Calculated properties

Crystal, Space group, Case, Functional, Remark, Result
gas-phase reaction SnH3(OEt) → SnH2(OEt) + H, -, -, a collision-limit estimate on ωB97M-V//PBE0-D3(BJ), not checked against measurements, upper limit of log10 k∞ (k∞ in s⁻¹) at 200 °C -17.2; upper limit of log10 k∞ (k∞ in s⁻¹) at 300 °C -11.2; upper limit of log10 k∞ (k∞ in s⁻¹) at 400 °C -7.0
wurtzite AlN, -, "substitutional Cd impurity at the Al site (Cd_Al), spin-polarized, total moment 2 μB at charge state +1 and 1 μB at charge state 0", DD-r2SCAN, such values missed their lab check, PL band width W(0 K) for electron capture by the +1 state 0.46 eV
Al, Fm-3m, "Al-site Se at the (111) ISF, referenced to the corresponding site in the bulk crystal", PBEsol on rescaled r2SCAN geometries (VASP), not checked against measurements; a lower structure may be missing, site energy at 1.2 Å from the fault center (hexagonal stacking) -0.130 eV; relative energy of the site with local cubic stacking at a distance of 3.5 Å from the middle of the fault -0.026 eV
AlCl3/amorphous Al2O3 adsorption system with a bare substrate, -, molecularly adsorbed at 0.90 per nm², rev-vdW-DF2//r2SCAN+rVV10, "not checked against measurements; partly dissociated, with a bond stretched by over 18%; one small patch, and a learned potential made the glass; a bond of the surface opens", binding energy relative to ½ Al2Cl6 (negative = more stable than ½ Al2Cl6) -2.67 eV
amorphous Si3N4 with 4.3 NH2 and 4.3 NH per 100 Å² of surface, -, "reaction N-H* + Si2H6 → N-SiH3* + SiH4, 1.16 nm² surface unit cell, gas-phase pressure of 10 Pa", transition-state theory on HSE06-D3(BJ)//r2SCAN+rVV10, r2SCAN+rVV10 missed its lab check on sticking probabilities; a lower path may exist; its edge-sharing tetrahedra may be unusually reactive; one patch of a glass that a learned potential made; the slab has a lower form; with estimated vibrations, "log10 of the net rate per site in s⁻¹ at 150 °C, for this reaction in the absence of competing ones -7.4; log10 of the net rate per site in s⁻¹ at 250 °C, for this reaction in the absence of competing ones -5.8; log10 of the net rate per site in s⁻¹ at 350 °C, for this reaction in the absence of competing ones -4.7; log10 of the net rate per site in s⁻¹ at 450 °C, for this reaction in the absence of competing ones -3.8"
hydroxylated α-quartz SiO2(0001) (9.7 geminal silanols/nm²), -, "etch step (*O)2SiF(OH) + HF(g) + NH3(g) → (*O)2SiF2 + H2O(g) + NH3(g) (HF replacing OH, with NH3 as the proton's relay), 1.44 nm² supercell", rev-vdW-DF2//r2SCAN+rVV10, r2SCAN+rVV10 missed its lab check on barriers; a higher saddle may lie on the way; the saddle covers only a later part of the step; the saddle covers only part of the step; the saddle may be that of another motion, "energy barrier for the reverse reaction, starting from an intermediate 0.33 eV"
low-density amorphous structure of InGaZnO4 at 5.24 grams per cubic centimetre, -, "H atom (of a hydroxyl; nearest O at 1.012 and 1.59 Å; its O has Ga at 1.93 Å (which has 3 O), In at 2.09 Å (5 O), In at 2.62 Å (6 O)) at interstitial H (charge -1; as a hydroxyl; nearest metals Ga at 2.5 Å, In at 2.6 Å, In at 2.8 Å, In at 2.8 Å and In at 3.1 Å)", DFT-r2SCAN, "such values missed their lab check, which had only other elements; a learned potential made the glass; metals trap two of the electrons, and in HSE06 such forms are almost never as stable as charge +1", quadrupolar coupling C_Q(²H) 0.168 MHz; EFG asymmetry parameter η 0.12
bare Si(100) in the p(2×2) buckled-dimer reconstruction, -, "PH3 adsorbed, 1.18 nm² surface unit cell, gas-phase pressure of 10 Pa", transition-state theory on optB88-vdW//r2SCAN+rVV10, not checked against measurements, "log10(θ) at adsorption-desorption equilibrium for the intact molecule, 250 °C, reactions ignored -1.2"